Simulation summary

Task: estimate the binary-encounter-Bethe (BEB) theory on Hartree-Fock orbitals with an ωB97M-V threshold result for gaseous HfH(vinyl)3 (name: hydridotrivinylhafnium) (remark: not checked against measurements).
Answer: total electron ionization cross section at 10 eV 0.0606 Å² and total electron ionization cross section at 12 eV 1.32 Å²

Task: estimate the binary-encounter-Bethe (BEB) theory on G0W0 levels//ωB97X-D3(BJ) result for gaseous MgEt2 (name: diethylmagnesium) (remark: not checked against measurements).
Answer: total electron ionization cross section at 10 eV 0.459 Å², total electron ionization cross section at 12 eV 1.26 Å², total electron ionization cross section at 15 eV 3.41 Å², total electron ionization cross section at 20 eV 7.31 Å², total electron ionization cross section at 30 eV 12.4 Å² and total electron ionization cross section at 50 eV 15.9 Å²

Task: estimate the binary-encounter-Bethe (BEB) theory on G0W0 levels//ωB97X-D3(BJ) result for gaseous WF2Cl2 (name: dichlorodifluorotungsten) (remark: not checked against measurements).
Answer: total electron ionization cross section at 10 eV 0.167 Å², total electron ionization cross section at 12 eV 0.429 Å², total electron ionization cross section at 15 eV 1.59 Å², total electron ionization cross section at 20 eV 4.56 Å², total electron ionization cross section at 30 eV 8.87 Å² and total electron ionization cross section at 50 eV 12.5 Å²

Task: estimate the binary-encounter-Bethe (BEB) theory on G0W0 levels//ωB97X-D3(BJ) result for gaseous Sn(OH)(dmap) (name: (1-dimethylamino-2-propoxo)(hydroxo)tin) (remark: not checked against measurements).
Answer: total electron ionization cross section at 10 eV 0.406 Å², total electron ionization cross section at 12 eV 1.46 Å², total electron ionization cross section at 15 eV 3.90 Å², total electron ionization cross section at 20 eV 9.22 Å², total electron ionization cross section at 30 eV 17.0 Å² and total electron ionization cross section at 50 eV 23.4 Å²

Task: estimate the binary-encounter-Bethe (BEB) theory on G0W0 levels//ωB97X-D3(BJ) result for gaseous MoCl4(NMe2) (name: tetrachloro(dimethylamido)molybdenum) (remark: not checked against measurements).
Answer: total electron ionization cross section at 10 eV 0.0755 Å², total electron ionization cross section at 12 eV 1.01 Å², total electron ionization cross section at 15 eV 4.54 Å², total electron ionization cross section at 20 eV 11.0 Å², total electron ionization cross section at 30 eV 19.7 Å² and total electron ionization cross section at 50 eV 26.4 Å²

Q: What does binary-encounter-Bethe (BEB) theory on G0W0 levels//ωB97X-D3(BJ) give for gaseous Ni(OH) (name: hydroxonickel) (remark: not checked against measurements)?
A: The total electron ionization cross section at 10 eV is 0.149 Å², the total electron ionization cross section at 12 eV is 0.609 Å², the total electron ionization cross section at 15 eV is 1.41 Å², the total electron ionization cross section at 20 eV is 2.65 Å², the total electron ionization cross section at 30 eV is 4.29 Å² and the total electron ionization cross section at 50 eV is 5.91 Å².

Q: What does binary-encounter-Bethe (BEB) theory on Hartree-Fock orbitals with an ωB97M-V threshold give for gaseous Rh(C2H4)(CO) (name: carbonyl(ethylene)rhodium) (remark: not checked against measurements)?
A: The total electron ionization cross section at 10 eV is 0.401 Å² and the total electron ionization cross section at 12 eV is 1.17 Å².

Task: estimate the binary-encounter-Bethe (BEB) theory on G0W0 levels//ωB97X-D3(BJ) result for gaseous BMeF (name: fluoro(methyl)boron) (remark: not checked against measurements).
Answer: total electron ionization cross section at 10 eV 0.135 Å², total electron ionization cross section at 12 eV 0.316 Å², total electron ionization cross section at 15 eV 0.608 Å², total electron ionization cross section at 20 eV 1.78 Å², total electron ionization cross section at 30 eV 3.74 Å² and total electron ionization cross section at 50 eV 5.49 Å²